Compound	System	Theory	Nearest-neighbour O_ads–Mo_surf distance [Å]
atomic O adsorbed on Mo(110) precovered with 3.6 Br per nm²	1.12 nm² cell	rev-vdW-DF2	2.02